Compound; Space group; System; Functional; Remark; Result
W; Im3̄m, No. 229; free-standing (110) slab, 0.45 nm thick,, 2 ML thick; RPBE on rescaled r²SCAN geometries; not checked against measurements; "E − E_bulk per atom at 0 K 1.323 eV per atom; excess energy per unit nominal surface area at 0 K 2.93 J/m²"
Si₂Ti; Fddd, No. 70; free-standing (001) slab, 0.64 nm thick,, a < b < c, 3 atomic layers thick; RPBE on rescaled r²SCAN geometries; not checked against measurements; "E − E_bulk per atom at 0 K 0.491 eV per atom; excess energy per unit nominal surface area at 0 K 1.76 J/m²"
Cu; Fm3̄m, No. 225; isolated [110] wire in vacuum, 1.99 nm in diameter,, 69 atoms/cell; r2SCAN meta-GGA; not checked against measurements; "E − E_bulk per atom at 0 K 0.249 eV per atom; excess energy per unit nominal surface area at 0 K 1.74 J/m²"
Os; P63/mmc; free-standing 0.81 nm diameter [2-1-10] nanowire, 10 atoms per repeat; r2SCAN meta-GGA; "not checked against measurements; magnetic here, unlike the bulk, perhaps spuriously"; "E − E_bulk per atom at 0 K 1.707 eV per atom; excess energy per unit nominal surface area at 0 K 3.93 J/m²"
Pt; Fm3̄m, No. 225; free-standing (100) slab, 0.78 nm thick,, 4 ML thick; r²SCAN on rescaled PBEsol geometries; not checked against measurements; "E − E_bulk per atom at 0 K 0.490 eV per atom; excess energy per unit nominal surface area at 0 K 2.02 J/m²"
AlNi; Pm3̄m, No. 221; isolated [111] wire in vacuum, 1.07 nm in diameter,, 38 atoms/cell, cell formula Al₁₉Ni₁₉; PBEsol on rescaled r²SCAN geometries; not checked against measurements; "E − E_bulk per atom at 0 K 0.568 eV per atom; excess energy per unit nominal surface area at 0 K 2.08 J/m²"
Co; P6₃/mmc, No. 194; isolated [0001] wire in vacuum, 0.58 nm in diameter,, 10 atoms/cell; DFT (PBEsol); not checked against measurements; "E − E_bulk per atom at 0 K 1.399 eV per atom; excess energy per unit nominal surface area at 0 K 3.13 J/m²"
TiAl; P4/mmm; free-standing 1.02 nm thick (001) film, indices of the four-atom cell, 5 atomic layers, both faces Al-terminated; RPBE on rescaled r²SCAN geometries; not checked against measurements; "formation energy per atom relative to the bulk compound at 0 K (chemical potential of excess atoms taken from aluminum metal) 0.237 eV per atom; nominal-area surface energy γ (0 K, excess atoms at the chemical potential of bulk Al metal) 1.17 J/m²"
AlRh; Pm3̄m, No. 221; isolated [100] wire in vacuum, 0.95 nm in diameter,, 16 atoms/cell, cell formula Al₈Rh₈; PBEsol on rescaled r²SCAN geometries; not checked against measurements; "E − E_bulk per atom at 0 K 0.842 eV per atom; excess energy per unit nominal surface area at 0 K 2.44 J/m²"
Ta; Im3̄m, No. 229; free-standing (110) slab, 1.87 nm thick,, 8 ML thick; RPBE on rescaled r²SCAN geometries; not checked against measurements; "E − E_bulk per atom at 0 K 0.273 eV per atom; excess energy per unit nominal surface area at 0 K 2.22 J/m²"
WC; P-6m2; free-standing 0.43 nm diameter [2-1-10] nanowire, 4 atoms per repeat, as W2C2; PBEsol on rescaled r²SCAN geometries; "not checked against measurements; partly reconstructed from the ideal cut"; "E − E_bulk per atom at 0 K 2.663 eV per atom; excess energy per unit nominal surface area at 0 K 4.40 J/m²"
RuSi; Pm-3m; free-standing 0.21 nm thick (110) film, 1 atomic layer; RPBE on rescaled r²SCAN geometries; not checked against measurements; "E − E_bulk per atom at 0 K 1.377 eV per atom; excess energy per unit nominal surface area at 0 K 1.80 J/m²"
CoSi; P2₁3, No. 198; free-standing (100) slab, 0.44 nm thick,, 8 atomic layers, both surfaces Co/Si-terminated and cleaved 0.87 Å above the next Co/Si layer; RPBE on rescaled r²SCAN geometries; "not checked against measurements; the relaxation wasn't fully converged"; "E − E_bulk per atom at 0 K 0.528 eV per atom; excess energy per unit nominal surface area at 0 K 1.70 J/m²"
Al₃Sc; Pm3̄m, No. 221; free-standing (111) slab, 0.47 nm thick,, 2 ML thick; RPBE on rescaled r²SCAN geometries; not checked against measurements; "E − E_bulk per atom at 0 K 0.544 eV per atom; excess energy per unit nominal surface area at 0 K 1.18 J/m²"
CuAl2; I4/mcm; free-standing 1.41 nm thick (110) film, 13 atomic layers, both faces Al-terminated and cut 1.35 Å above the next Al layer; r2SCAN meta-GGA; not checked against measurements; "formation energy per atom relative to the bulk compound at 0 K (chemical potential of excess atoms taken from aluminum metal) 0.142 eV per atom; nominal-area surface energy γ (0 K, excess atoms at the chemical potential of bulk Al metal) 1.12 J/m²"
NZr; Fm3̄m, No. 225; free-standing (110) slab, 0.65 nm thick,, 4 ML thick; PBEsol on rescaled r²SCAN geometries; not checked against measurements; "E − E_bulk per atom at 0 K 0.686 eV per atom; excess energy per unit nominal surface area at 0 K 3.00 J/m²"
IrSi; Pnma, No. 62; free-standing (001) slab, 0.63 nm thick,, 8-atomic-layer slab, Si-terminated on both sides, unrelaxed spacing of 0.89 Å to the subsurface Ir layer; PBEsol on rescaled r²SCAN geometries; not checked against measurements; "E − E_bulk per atom at 0 K 0.675 eV per atom; excess energy per unit nominal surface area at 0 K 2.41 J/m²"
Al₃Ti; I4/mmm, No. 139; isolated [100] wire in vacuum, 0.65 nm in diameter,, D022 structure, 8 atoms per repeat, as Al6Ti2; PBEsol on rescaled r²SCAN geometries; not checked against measurements; "E − E_bulk per atom at 0 K 1.276 eV per atom; excess energy per unit nominal surface area at 0 K 2.11 J/m²"
Al; Fm-3m; free-standing 0.59 nm diameter [111] nanowire, 12 atoms per repeat; r2SCAN meta-GGA; "not checked against measurements; partly reconstructed from the ideal cut"; "E − E_bulk per atom at 0 K 0.760 eV per atom; excess energy per unit nominal surface area at 0 K 1.14 J/m²"
NiSi; Pnma; free-standing 3 nm thick (010) film, 18 atomic layers; RPBE on rescaled r²SCAN geometries; not checked against measurements; "E − E_bulk per atom at 0 K 0.083 eV per atom; excess energy per unit nominal surface area at 0 K 1.64 J/m²"
AlIr; Pm3̄m, No. 221; free-standing (100) slab, 1.95 nm thick,, atomic layers: 13, termination: Al on both faces; RPBE on rescaled r²SCAN geometries; "not checked against measurements; the relaxation wasn't fully converged"; "formation energy per atom relative to the bulk compound at 0 K (chemical potential of excess atoms taken from aluminum metal) 0.132 eV per atom; nominal-area surface energy γ (0 K, excess atoms at the chemical potential of bulk Al metal) 1.49 J/m²"
PtAl; P213; free-standing 1.13 nm thick (111) film, 16 atomic layers, unlike faces with the top one Pt-terminated and cut 0.87 Å above the next Al layer; PBEsol on rescaled r²SCAN geometries; not checked against measurements; "E − E_bulk per atom at 0 K 0.340 eV per atom; excess energy per unit nominal surface area at 0 K 2.12 J/m²"
MoSi2; I4/mmm; free-standing 0.46 nm diameter [100] nanowire, 4 atoms per repeat, as Mo2Si2; RPBE on rescaled r²SCAN geometries; not checked against measurements; "formation energy per atom relative to the bulk compound at 0 K (chemical potential of excess atoms taken from molybdenum metal) 1.572 eV per atom; nominal-area surface energy γ (0 K, excess atoms at the chemical potential of bulk Mo metal) 2.13 J/m²"
TiSi; Pnma; free-standing 0.85 nm diameter [010] nanowire, 14 atoms per repeat, as Ti7Si7; RPBE on rescaled r²SCAN geometries; not checked against measurements; "E − E_bulk per atom at 0 K 0.931 eV per atom; excess energy per unit nominal surface area at 0 K 2.11 J/m²"